| crystal | system | theory | remark | result |
|---|---|---|---|---|
| α-cristobalite SiO2(101) with 4.9 F per nm² | ligand transfer F* + BBr3 → Br* + BFBr2, which hands Br to a top Si atom (originally bonded to 3 O and 1 F), 1.63 nm² cell | ωB97M-V//r2SCAN+rVV10 with a CCSD(T) cluster correction | not checked against measurements | E$_{ads}$ of the reactant prior to reaction (more negative = stronger binding) -0.39 eV; E$_{rxn}$, isolated reactants to isolated products -0.03 eV; final-state energy before desorption, relative to the separated reactants -0.39 eV; product desorption energy 0.36 eV |
| Si(100)-(2×1), with one H on each dimer atom | reaction Si-H* + SiCl4 → Si-SiCl3* + HCl (ligand exchange on a hydrogen-ended surface), 1.18 nm² cell | rev-vdW-DF2//r2SCAN+rVV10 | not checked against measurements | adsorption energy before reaction, E(adsorbed) − E(separated) -0.30 eV; energy of reaction between isolated reactants and isolated products 0.35 eV; product-complex energy relative to the separated reactants (products adsorbed, not yet desorbed) 0.18 eV; desorption energy of the gaseous product 0.18 eV |
| clean Si(001)-2×1 | reaction PH3(g) → PH2* + H* (dissociative adsorption; PH2 goes to the Si atom and H to the Ge atom) at the two atoms of one dimer (bare Si and bare Ge), 2.36 nm² cell | rev-vdW-DF2//r2SCAN+rVV10 | not checked against measurements | adsorption energy before reaction, E(adsorbed) − E(separated) -1.19 eV; reaction energy from separated reactants to product -1.65 eV |
| hydroxylated monoclinic HfO2(001), with 7.6 bridging OH per nm² | reaction O-H* + SiMe3(NMe2) → O-SiMe3* + HNMe2 (first ligand exchange), 1.06 nm² cell | r2SCAN+rVV10 | not checked against measurements | adsorption energy before reaction, E(adsorbed) − E(separated) -0.96 eV; energy of reaction between isolated reactants and isolated products -1.07 eV; product-complex energy relative to the separated reactants (products adsorbed, not yet desorbed) -1.49 eV; desorption energy of the gaseous product 0.42 eV |